Computed values

crystal & space group & case & method & WF [eV] \\
\hline
hexagonal CuNi$_3$(10$\bar{1}$0) slab & P$\bar{6}$m2 & Cu-terminated, with 2 Ni beneath & DFT-r2SCAN & 4.8 \\
Hf2AlGe3 & Amm2 & (102) surface, ending in Ge over Ge and Hf & DFT-r2SCAN & 4.7 \\
Heusler InMgNi$_2$(100) slab & Fm$\bar{3}$m & terminated by 2 Ni, with MgIn beneath & DFT-r2SCAN & 4.5 \\
hexagonal PdPrSn(10$\bar{1}$0) slab & P$\bar{6}$2m & Pr-terminated, with Pd beneath & DFT-r2SCAN & 2.9 \\
tetragonal Al$_8$LaMn$_4$(101) slab & I4/mmm & terminated by a half layer of Al, with Al and Mn$_2$Al$_2$ beneath & DFT-r2SCAN & 4.3 \\
orthorhombic Rh$_3$Y$_4$Zn(001) slab & Pmmm & YRh-terminated, with YRh and YZn beneath & DFT-r2SCAN & 3.4 \\
full-Heusler HfNi$_2$Sn(100) slab & Fm$\bar{3}$m & terminated by 2 Ni, with HfSn beneath & DFT-r2SCAN & 4.4 \\
Al8Si & I4/mmm & (100) surface, ending in half a plane of Al2Si over 3 Al & DFT-r2SCAN & 4.1 \\
AlB2-type YB2 & P6/mmm & (10-10) surface, ending in half a plane of Y over B & DFT-r2SCAN & 2.5 \\
tetragonal CuPdTa$_3$(001) slab & I4mm & Pd-terminated, with Ta beneath & DFT-r2SCAN & 4.4 \\
hexagonal BLaPt$_2$(10$\bar{1}$0) slab & P6$_2$22 & terminated by 2 Pt, with LaB beneath & DFT-r2SCAN & 4.0 \\
Co2Ni7 & P-31m & (10-10) surface, ending in half a plane of Ni over CoNi2 & DFT-r2SCAN & 4.5 \\